DFT results

[HSE06] InZnTi4O2 (space group No. 187), substitutional tin impurity at the titanium site (site 1 of 2), 1 out of 16: electronic DOS in a window of about ±0.4 eV centered on the Fermi energy = 0.424 states/eV per atom
[SevenNet-0 (machine-learned potential)] AgGe2AsP2 (space group No. 9): highest zone-center phonon frequency of the computed cell = 303.7 1/cm, mixing energy relative to AgGe2P3 and AgGe2As3 in the Cc structure = -7.645 meV atom⁻¹
[r²SCAN+rVV10] beta-MoGe2 (space group No. 139), substitutional manganese impurity at the germanium site, 1 out of 18: substitutional energy = 0.53 eV
[HISS] Zn3AuPdNi (space group No. 139): theoretical band gap = 0.00 eV
[rMS-RPBEl] TiMo2Ta3Nb6 (space group No. 71) (remark: doubtful: it includes the strain energy of another functional's geometry): formation energy = -0.03 eV per atom
[HSE06] K2RuBr6 (space group C2/m): unit-cell parameter a = 12.57 Å, cell parameter along the b axis = 7.550 Å, c-axis lattice parameter = 7.691 Å, mass density = 3.762 g/cm³, mean nearest-neighbour (NN) spacing = 2.692 Å, conventional-cell β = 127.2 °
[v2-sregTM] BiCd2Ag3O6 (010) (space group No. 12), 15.2 Å slab (remark: doubtful): workfunction = 5.04 eV
[r²SCAN+D3(BJ)] Ni2NbTe2Se (space group No. 11): formation energy = -0.47 eV per atom
[r²SCAN] Cu2Co3 (space group No. 8): unit-cell parameter a = 9.293 Å, cell parameter along the b axis = 2.480 Å, c-axis lattice parameter = 9.653 Å
[PBEsol] CuY3SiS7 (space group No. 173), substitutional antimony impurity at the sulfur site (site 2 of 3), 1 out of 14 (remark: doubtful): substitutional energy = 3.68 eV
[LDA] ordered Ba0.5Ca0.5Mg2Au3 (space group No. 139): electronic DOS in a window of about ±0.4 eV centered on the Fermi energy = 0.409 states/eV per atom
[PBEsol+DMFT] VCsSe2 (space group No. 15): max. long-lived d moment (PM state) = 1.389 μ_B, largest unscreened (instantaneous) d-shell local moment = 2.149 μ_B, quasiparticle mass enhancement = 3.246
[r²SCAN] RuPt2NiAl4 (space group I4/mmm), Ag substituting for Ni, 1 in 4: unit-cell parameter a = 5.803 Å, c-axis lattice parameter = 6.498 Å, mean distance between the dopant and its 14 nearest neighbours = 2.850 Å, lattice volume change on a per-atom basis = 1.572 %
[SevenNet-0+D3(BJ) (machine-learned potential)] AlGaNb2O8 (space group Cm): G_VRH = 61.44 GPa, E_VRH = 164.7 GPa, highest zone-center phonon frequency of the computed cell = 909.5 1/cm, mixing energy relative to GaNbO4 and AlNbO4 in the C2/m structure = 3.709 meV atom⁻¹, isotropic Poisson ratio (VRH) = 0.340, longitudinal sound speed in the polycrystalline material = 7.444 km s⁻¹
[PBEsol] GaCoMnNb (110) (space group No. 216), 8.3 Å slab: magnetic moment per atom = 0.46 μB/atom
[PBEsol] PbHfCa2O6 (010) (space group No. 14), 8.7 Å slab: ionization potential (IP) = 6.21 eV